Calculated properties

Within r2SCAN, scandium indium tungsten nitride (ScInW$_{2}$N$_{6}$) (Pm) is found to have a formation energy per atom of -0.66 eV atom⁻¹. Within PET-MAD-S 1.6 (machine-learned potential), K$_{2}$CdSnS$_{3}$Se (Cm) is found to have a formation energy per atom of -1.00 eV atom⁻¹. ruthenium nickel aluminum germanide (Ru$_{2}$Ni$_{4}$AlGe$_{5}$) (I4/mmm) was studied in PET-OMat-S (machine-learned potential), where its formation energy per atom equals -0.19 eV atom⁻¹. Within PET-OMAD-S+D3(BJ) (machine-learned potential), indium gallium aluminum nitride (In$_{4}$GaAlN$_{6}$) (P3m1) is found to have a formation energy per atom of -0.34 eV atom⁻¹. Ca$_{2}$MgNAs (P4/mmm) was studied in SevenNet-0 (machine-learned potential), where its formation energy per atom equals -1.01 eV atom⁻¹. Within r²SCAN+D3(BJ), Mo$_{3}$WS$_{4}$Se$_{4}$ (P1) is found to have a formation energy per atom of -0.89 eV atom⁻¹. strontium palladium gallium phosphide (SrPd$_{2}$GaP) (I4mm) was studied in HSE06, where its formation energy per atom equals -0.92 eV atom⁻¹. Within HSE06, the Ti-Ir-Ni-Ga compound Ti$_{3}$Ir$_{2}$NiGa$_{3}$ (P-62m) (remark: doubtful: it includes the strain energy of another functional's geometry) is found to have a formation energy per atom of -0.88 eV atom⁻¹. Within r2SCAN, the Ba-Na-Cd-In compound Ba$_{6}$NaCd$_{2}$In$_{3}$ (Immm) (remark: doubtful: it includes the strain energy of another functional's geometry) is found to have a formation energy per atom of -0.40 eV atom⁻¹. GaAl$_{3}$As$_{2}$Sb$_{2}$ (P3m1) was studied in r²SCAN+rVV10+SOC, where its formation energy per atom equals -0.33 eV atom⁻¹. Within r²SCAN+rVV10, AlSi$_{2}$HS (P3m1) is found to have a formation energy per atom of -0.39 eV atom⁻¹. the Ti-Rh-Cu compound Ti$_{4}$RhCu (P4/mmm) was studied in HSE06 (remark: doubtful: it includes the strain energy of another functional's geometry), where its formation energy per atom equals -0.42 eV atom⁻¹. Nb6CN2 (P-31m) was studied in HSE06, where its formation energy per atom equals -0.93 eV atom⁻¹. Within PET-OMat-S (machine-learned potential), the Nb-Ru-Mo compound Nb$_{3}$Ru$_{2}$Mo (Amm2) is found to have a formation energy per atom of -0.03 eV atom⁻¹. Within PET-OMat-S (machine-learned potential), ScAgGa (Imm2) is found to have a formation energy per atom of -0.45 eV atom⁻¹. InGa3AlAs5 (R3m) was studied in HSE06, where its formation energy per atom equals -0.46 eV atom⁻¹. Within PET-OMat-S (machine-learned potential), V2N (Pnnm) is found to have a formation energy per atom of -1.01 eV atom⁻¹. As measured, V2N (P-31m) has a formation enthalpy of -264.5 kJ/mol (298 K). calcium iridium hydride (Ca$_{2}$IrH$_{5}$) (I4mm) was studied in LDA (remark: doubtful: it includes the strain energy of another functional's geometry), where its formation energy per atom equals -0.77 eV atom⁻¹. Sb$_{2}$O$_{2}$Se (I4/mmm) was studied in PBEsol, where its formation energy per atom equals -0.97 eV atom⁻¹. Within HSE06, cadmium mercury zinc selenide (Cd$_{2}$HgZnSe$_{4}$) (R3m) (remark: doubtful: it includes the strain energy of another functional's geometry) is found to have a formation energy per atom of -0.65 eV atom⁻¹. Within vdW-DF-cx, ordered PbS$_{0.2}$Te$_{0.8}$ (R3m) is found to have a formation energy per atom of -0.20 eV atom⁻¹. RbLiTeCl$_{6}$ (P312) was studied in PBEsol, where its formation energy per atom equals -1.27 eV atom⁻¹. Within PBEsol, scandium tungsten nitride (ScWN$_{3}$) (P2$_{1}$/m) is found to have a formation energy per atom of -1.05 eV atom⁻¹. Within r²SCAN+D3(BJ), KSr$_{2}$O$_{6}$I (R-3) (remark: doubtful: it includes the strain energy of another functional's geometry) is found to have a formation energy per atom of -2.01 eV atom⁻¹.